SrZn$_{2}$P$_{2}$ (0001) [P$\bar{3}$m1] contacted by titanium nitride (100) [Fm$\bar{3}$m] | r2SCAN+rVV10 with HSE06 band edges (remark: this method failed a lab check: a barrier's change between two metals on one substrate) | electron injection barrier: 0.269 eV | hole injection barrier: 1.18 eV